{"compound": "TaNO", "space_group": "No. 12", "system": "Ir substitutional on Ta (Ir_Ta) (next to 3 N and 3 O), 1 in 12", "method": "HSE06", "lattice parameter a [Å]": 12.93, "lattice parameter b [Å]": 3.864, "c-axis lattice parameter [Å]": 6.692, "mean distance between the dopant and its 6 nearest neighbours [Å]": 1.995, "ΔV/V (per-atom volumes) [%]": -0.473}
{"compound": "Pt3Ag2(10-11)", "space_group": "No. 164", "system": "9.4 Å film", "method": "PBEsol", "WF [eV]": 5.11}
{"compound": "HfTiSe4(110)", "space_group": "No. 74", "system": "7.7 Å film", "method": "vdW-DF-cx", "remark": "doubtful: the gap is so narrow that the bands may be crossed or inverted", "theoretical smallest direct gap [eV]": 0.108}
{"compound": "Zr7TiCo4", "space_group": "No. 74", "system": "far pair", "method": "rev-vdW-DF2", "N(E) within ~0.4 eV of E_F [states/eV per atom]": 1.149}